{"compound": "oxygen vacancy with an added nitrogen atom near the interface of monoclinic HfO2(001) deposited on amorphous SiO2", "system": "0.8 Å into the monoclinic HfO2 from interface 2", "method": "DFT-HSE06", "remark": "one site in one model; a lower state of another sort isn't counted; not checked against measurements", "passivation reaction energy (negative if exothermic) exchanging atoms with N2 molecules (Fermi level at mid-gap of monoclinic HfO2) [eV]": 1.08, "passivation reaction energy (negative if exothermic) from NH3, releasing 3/2 H2 (Fermi level at mid-gap of monoclinic HfO2) [eV]": 2.19}